{"compound": "amorphous Al2O3 with 7.2 OH/nm²", "system": "reaction O-H* + Hf(NMe2)4 → O-Hf(NMe2)3* + HNMe2 (Hf(NMe2)4 = tetrakis(dimethylamido)hafnium) at a full inhibitor layer of acetic acid (bound by AcOH + OH* → C2H3O2* + H2O; 5.4 per nm²), cell footprint 1.11 nm², gas pressure set to 10 Pa", "method": "transition-state theory on optB88-vdW//r2SCAN+rVV10", "remark": "not checked against measurements; a surface atom is drawn up, over an unknown barrier; one patch of a glass that a learned potential made; the reference layer relaxed to a lower form; the slab has a lower form; with estimated vibrations", "log10(r_net / s⁻¹) per site at 150 °C, competing reactions neglected": -16.8, "log10(r_net / s⁻¹) per site at 250 °C, competing reactions neglected": -14.6, "log10(r_net / s⁻¹) per site at 350 °C, competing reactions neglected": -13.1}